Computed values

Compound	Space group	System	Functional	Result
hexagonal NiS	-	+1.2% isotropic strain within the (0001) plane	DFT (PBEsol)	lowest optical phonon at the zone centre (negative if imaginary) 74.82 cm⁻¹
CdNi$_{3}$O$_{4}$	#221	-	CHGNet 0.3.0 (machine-learned potential)	lowest optical phonon at the zone centre (negative if imaginary) 68.80 cm⁻¹
Ti$_{3}$VO$_{8}$	#8	-	MACE-MPA-0+D3(BJ) (machine-learned potential)	lowest optical phonon at the zone centre (negative if imaginary) 103.1 cm⁻¹
C11b Hf$_{2}$Cu	-	under uniaxial strain of +2.4% in the [001] direction	DFT (PBEsol)	lowest optical phonon at the zone centre (negative if imaginary) 123.0 cm⁻¹
SiGe	I-4m2	-2.4% biaxial strain in the (001) plane, other dimensions held	Tersoff (force field)	lowest optical phonon at the zone centre (negative if imaginary) 147.1 cm⁻¹
Ti$_{2}$CdN$_{2}$	#99	-	DFT (PBE)	lowest optical phonon at the zone centre (negative if imaginary) 47.13 cm⁻¹
Hf$_{2}$ZrS$_{6}$	#164	under uniaxial strain of -0.75% in the [1-100] direction	PBE+D3(BJ)	lowest optical phonon at the zone centre (negative if imaginary) 21.99 cm⁻¹; mean electronic relative permittivity 9.501; long-wavelength refractive index (mean over directions) 3.082
Ge5Si7	Cm	-	PET-MAD-S 1.6 (machine-learned potential)	lowest optical phonon at the zone centre (negative if imaginary) 69.81 cm⁻¹
Fe$_{2}$CoPt$_{3}$Ni$_{2}$	#65	-	EAM (force field)	lowest optical phonon at the zone centre (negative if imaginary) 63.57 cm⁻¹
ScInGaN$_{3}$	#44	+2.4% isotropic strain within the (001) plane	DFT (PBEsol)	lowest optical phonon at the zone centre (negative if imaginary) 121.0 cm⁻¹; mean electronic relative permittivity 7.051; long-wavelength refractive index (mean over directions) 2.655
Cd$_{2}$ZnS$_{2}$Se	#119	+1% isotropic strain within the (001) plane	DFT (PBEsol)	lowest optical phonon at the zone centre (negative if imaginary) 42.50 cm⁻¹
Al$_{2}$O$_{3}$	#160	-3% biaxial strain in (0001), no Poisson relaxation	DFT (PBE)	lowest optical phonon at the zone centre (negative if imaginary) 223.2 cm⁻¹
Ga$_{2}$SbBi	#99	under an applied pressure of 6 GPa	PBE+D3(BJ)	lowest optical phonon at the zone centre (negative if imaginary) 57.46 cm⁻¹
ordered GaSe$_{0.5}$S$_{0.5}$	#187	-	PBE+D3(BJ)	lowest optical phonon at the zone centre (negative if imaginary) 20.66 cm⁻¹
ordered Mo$_{0.5}$W$_{0.5}$S$_{2}$	#187	-2% isotropic strain within the (0001) plane	DFT-LDA	lowest optical phonon at the zone centre (negative if imaginary) 33.92 cm⁻¹
hexagonal-diamond Ge	#194	under uniaxial strain of +1% in the [11-20] direction	DFT (PBE)	lowest optical phonon at the zone centre (negative if imaginary) 51.90 cm⁻¹
GaP	#186	at the lattice parameters of InP	GFN1-xTB (tight binding)	lowest optical phonon at the zone centre (negative if imaginary) 76.43 cm⁻¹
RbCdSb	P4/nmm	+2.4% biaxial strain in the (001) plane, other dimensions held	PET-OMAD-S+D3(BJ) (machine-learned potential)	lowest optical phonon at the zone centre (negative if imaginary) 38.59 cm⁻¹
KBe$_{2}$BO$_{3}$Cl$_{2}$	#155	-	SevenNet-l3i5 (machine-learned potential)	lowest optical phonon at the zone centre (negative if imaginary) 73.09 cm⁻¹
PtTe$_{2}$	#164	-	PBE+D3(BJ)	lowest optical phonon at the zone centre (negative if imaginary) 104.8 cm⁻¹
MoSSe	-	sheet, +3.6% uniaxial strain along a shortest lattice vector	PBE+rVV10L	lowest optical phonon at the zone centre (negative if imaginary) 196.9 cm⁻¹
ZnSiO$_{3}$	#12	under uniaxial strain of +2% in the [010] direction	DFT (r2SCAN)	lowest optical phonon at the zone centre (negative if imaginary) 101.3 cm⁻¹
ordered In$_{0.5}$Al$_{0.5}$P	#115	-	DFT (PBEsol)	lowest optical phonon at the zone centre (negative if imaginary) 96.49 cm⁻¹; mean electronic relative permittivity 9.542
YRh$_{3}$C	#221	under uniaxial strain of -1.5% in the [111] direction	r2SCAN+D3(BJ)	lowest optical phonon at the zone centre (negative if imaginary) 82.64 cm⁻¹